First-principles data

| crystal | symmetry | functional | energy of exfoliation [meV/Å²] |
|---|---|---|---|
| Ta2Te | P4/nmm | r2SCAN+rVV10 | 32.8 |